Simulation summary

We ran DFT-HSE06 on the tin–vacancy complex ($\mathrm{Sn_{Ga}}$–$\mathrm{V_{Ga}}$) in wurtzite GaN (net spin moment: 2 μB for charge 0, 1 μB for charge -1) (remark: such energies were too low in their lab check) and found that its vertical emission energy for recombination of a conduction band electron with the defect in charge state 0 is 1.10 eV, its vertical optical transition energy for electron ionization at q = -1 is 2.27 eV, its photon energy of vertical emission on hole capture at charge -1, if radiative is 0.94 eV and its optical ionization energy (vertical) for hole detrapping from charge 0 is 2.11 eV.
We ran optB88-vdW//rev-vdW-DF2 on the reaction Mo((CH3)3CNH)((CH3)3CN)(NH3)* → Mo((CH3)3CNH2)((CH3)3CN)(NH2)* on Mo/N-terminated β-Mo2N(001) (remark: this method puts whole depositions too far uphill; the program warned about an electronic state) and found that its ΔE$_r$ (each adsorbed species calculated separately) is 0.04 eV.
When [Sb(HO$_2$)(OH)$_5$]⁻ + H$_2$O$_2$ = [Sb(HO$_2$)$_2$(OH)$_4$]⁻ + H$_2$O (aqueous) (ligand, in any protonation state: peroxide) is calculated with LC-ωPBE-D3(BJ)/SMD//B3LYP-D4 with no outer waters (remark: not checked against measurements, and ωB97M-V/SMD's mean absolute error on binding constants is 8.1 log units), the log K at 25 °C is -1.3.
When O-deficient, Mn-doped monoclinic Hf$_{0.5}$Zr$_{0.5}$O$_2$ (P21/c), 9.38% of cation sites holding Mn and 4.69% of O sites empty for charge neutrality (0 GPa, Zr$_{15}$Hf$_{14}$Mn$_3$O$_{61}$ quasirandom supercell, single configuration) is calculated with DFT-HSE06 (remark: not checked against measurements), the one third of the trace of the optical dielectric tensor is 4.29.
We ran r2SCAN+rVV10 on a gain peak (mostly the symmetric C-H stretch of CH3 bonded to Si) in the infrared difference spectrum (after less before, reacting groups only, field normal to the surface, 20 cm-1 line width) of the step N-H* + SiMe3(NMe2) → N-SiMe3* + HNMe2 on AlN(10$\bar{1}$0) slab with a single H adsorbed on every top-layer N and a single NH$_2$ on every top-layer Al (0.9 nm² per periodic cell) (remark: the product may have lower forms) and found that its band position (harmonic approximation) is 2996 cm-1.
When an O atom (bonded to 2 In and 1 Ga at 1.89 to 2.12 Å) in amorphous In-Ga-Zn oxide (In:Ga:Zn = 10:1:1) (defect-free, quenched sample 3) is calculated with DFT-r2SCAN (remark: such values missed their lab check; a learned potential made the glass), the ¹⁷O quadrupolar coupling constant C_Q is 4.42 MHz and the asymmetry parameter of the nuclear quadrupole interaction is 0.24.
We ran HISS on Cl_O in low-density a-InGaZnO$_4$ (5.53 g/cm³) (on a host O site, original nearest neighbours Ga (1.81 Å), Ga (1.90 Å) and In (2.14 Å)) (remark: a learned potential made the glass; not checked against measurements; one site in one model; the ion has left its site, so it's more like an interstitial near a neutral vacancy) and found that its (-/+) CTL below the CBM is -0.13 eV.
When the neutral complex [Cu(C$_2$H$_3$O$_2$)(OH)(H$_2$O)$_3$] in water (square pyramidal, doublet, ligand bound by 1 carboxyl O; ligand, in any protonation state: acetate) is calculated with ωB97M-V/SMD//B3LYP-D4 with 12 explicit outer waters, the intrinsic atomic orbital charge summed over the explicit outer waters is -0.08 e.
We ran DFT-r2SCAN on an In atom (bonded to 5 O; 3.52 Å from the defect) at interstitial H (charge -1; as a hydroxyl; nearest metals Ga at 2.5 Å, Ga at 2.6 Å, Zn at 2.6 Å, In at 2.8 Å and Ga at 2.8 Å) in amorphous In-Ga-Zn oxide (In:Ga:Zn = 1:2:1) (remark: such values missed their lab check, which had only other elements; a learned potential made the glass; it may ionize in a larger cell; metals trap two of the electrons, and in HSE06 such forms are almost never as stable as charge +1) and found that its ¹¹⁵In C_Q is 270 MHz and its asymmetry parameter of the nuclear quadrupole interaction is 0.53.
When a C atom (bonded to O and 2 C) of intact adsorbed hexafluoroacetylacetone (enol) on β-Si$_3$N$_4$(0001) surface with 6.0 NH$_2$ and 6.0 NH groups per nm² (adsorbate coverage of 0.67 per nm²) is calculated with r2SCAN on r2SCAN+rVV10 geometries (remark: at best metastable, as a reacted form is lower), the ground-state q$_{Bader}$(C) is 0.81 e, the final-state Bader charge of C, including the core-hole charge is -0.40 e and the Bader electrons gained by the adsorbate upon core-hole creation (overestimates the charge transfer) is 0.17.
We ran RPBE on a homoepitaxial Cu adatom on Cu(100) under 1.5% biaxial tensile strain (remark: not checked against measurements) and found that its lowest hopping diffusion barrier is 0.542 eV and its barrier for replacement of a surface-layer atom by the adatom (exchange process) is 0.639 eV.
When interstitial P in zinc-blende InP (F-43m) (charge +2, spin 1/2, about C3v symmetry, nucleus: P with 3 P at 2.34 Å and 3 In at 2.91 Å, part of the defect and with the most spin) is calculated with DFT-HSE06 (remark: this charge is never the stable one), the spin density integrated over the atom's Voronoi cell is 0.492 electrons, the s contribution to the site's PAW-sphere spin magnetisation is 0.027 electrons, the local p-channel spin population (PAW-sphere projection) is 0.265 electrons and the d-orbital spin population in the atom's PAW sphere is 0.007 electrons.
When Nb substituting for one Si atom at a depth of 0.6 Å in Co/Si-terminated CoSi(100) is calculated with r2SCAN+rVV10 on rescaled rev-vdW-DF2 geometries (remark: the same calculation in rev-vdW-DF2 missed its lab check on pure metals; the slab may have a lower magnetic state; the clean slab may be magnetic), the formation energy of substitutional Nb on the Si site (referenced to the elemental solids) is 0.93 eV.
We ran PBE0-D3(BJ)//ωB97X-D3(BJ) on the gas-phase dissociation GaMe3(AsH3) → GaMe2(AsH3) + CH3 (remark: not checked against measurements) and found that its BDE at 0 K is 3.13 eV.
We ran HSE06 on r2SCAN geometries on a Zn atom (bonded to 4 O at 1.94 to 2.03 Å) in amorphous In-Ga-Zn oxide (In:Ga:Zn = 3:1:2) (defect-free, quenched sample 3) (remark: such values missed their lab check; a learned potential made the glass) and found that its electric quadrupole interaction constant C_Q(⁶⁷Zn) is 21.5 MHz.
We ran DLPNO-CCSD(T)/CBS//B3LYP-D4 plus ωB97M-V/SMD solvation on the aqueous reaction in which water splits the Si-N bond of SiH$_2$(NH$_2$)-NHSiH$_3$ (a molecular model of polysilazane or H-rich nitride) (3 additional explicit water molecules, pure water, associative mechanism) (remark: this method missed its lab check; no saddle was found, so a constrained structure stands in for it) and found that its Gibbs free energy of the fourth transition state (Si-N bond cleavage) relative to the separated reactants at 25 °C is 13.0 kJ mol⁻¹.
We ran RPBE//rev-vdW-DF2 on MoCp(CO)2(NO) adsorbed on Mo(111) (remark: the same calculation in rev-vdW-DF2 missed its lab check) and found that its chemisorption or physisorption energy (negative if bound) is -2.65 eV and its formation energy (reference states: Mo(s), CH$_4$(g), H$_2$O(g), NH$_3$(g), H$_2$(g)) is 9.84 eV.
We ran ωB97X-D3(BJ) on the transition state of the gas-phase addition VOCl3 + SiH4 → V(SiH3)(OH)Cl3 (singlet path) and found that its imaginary-mode wavenumber (magnitude) is 1488 cm-1, its V–H distance for the extra bond between the two reactants is 1.77 Å, its V-H MBO (additional reactant–reactant bond) is 0.26 and its sum of Hirshfeld atomic charges Σq over the fragment from reactant 1 is -0.18 e.
When the band of the symmetric C-H stretch of CH2 bonded to C and N (2 modes per cell) at the reacting site after the step O-H* + Hf(NEtMe)4 → O-Hf(NEtMe)3* + HNEtMe on amorphous SiO$_2$ with a surface OH density of 4.1 nm⁻² (1.5 nm² per periodic cell) is calculated with r2SCAN+rVV10 (remark: such values missed their lab check in r2SCAN+rVV10; one small patch, and a learned potential made the glass; the product may have lower forms), the harmonic wavenumber of the lowest mode in the band is 2927 cm-1 and the maximum harmonic wavenumber among the band's modes is 2943 cm-1.
We ran DFT (LDA) on polar orthorhombic (Pca21) Hf0.5Zr0.5O2 with Gd on 12.5% of the cation sites and compensating vacancies on 3.12% of the O sites ((001) film at -2% biaxial strain, one quasi-random Hf14Zr14Gd4O62 cell) (remark: not checked against measurements) and found that its lattice parameter a is 5.102 Å, its lattice constant b is 4.943 Å and its lattice parameter c is 5.163 Å.
When an O atom (bonded to 3 Ga; 2.69 Å from the defect) at an O vacancy (charge 0; the missing O was bonded to 3 Ga; nearest metals Ga at 1.4 Å, Ga at 1.7 Å, Ga at 2.1 Å, Ga at 3.5 Å and Ga at 3.5 Å) in amorphous InGaZnO_x (In/Ga/Zn molar ratio 1/3/2) is calculated with DFT-r2SCAN (remark: not checked against measurements; a learned potential made the glass; with the core hole its sign may differ), the initial-state O 1s core-level binding energy shift relative to the O average in the defect-free film is 0.12 eV and the initial-state O 1s core-level binding energy shift relative to the same atom in the defect-free structure is 0.19 eV.
We ran harmonic transition-state theory on r2SCAN+rVV10//rev-vdW-DF2 on the reaction AlH2(EtCp)* → AlH2* + (EtCp)* on Al-terminated RuAl(100) (remark: the same calculation in rev-vdW-DF2 missed its lab check on barriers) and found that its log10(k$_f$/s⁻¹) at 200 °C is 3.8, its log10(k$_f$/s⁻¹) at 300 °C is 5.3, its log10(k$_f$/s⁻¹) at 400 °C is 6.5, its log10 of the reverse rate coefficient in s⁻¹ per surface site at 300 °C, for unit coverages of the reacting species is 8.9 and its log10 of the fraction of gas-phase collisions with the surface that lead to reaction at 300 °C is 0.0.
When an isolated pair of neutral F and Ta atoms (lowest electronic state found, spin-unrestricted) is calculated with scalar-relativistic LDA (remark: unlike r2SCAN's), the number of spin-up minus spin-down electrons with the atoms 1.5 Å apart is 2.
When the reaction Al* + 3 F* + 3 Hhfac(g) → Al(hfac)3(g) + 3 HF(g) at the added Al atom (originally bonded to 5 F) on α-AlF$_3$(01$\bar{1}$2) with an added AlF$_3$ monomer (1.92 nm² slab cell) is calculated with rev-vdW-DF2//r2SCAN+rVV10 (remark: r2SCAN+rVV10 missed its lab check on which materials etch), the ΔE$_{overall}$ per atom removed is 1.63 eV.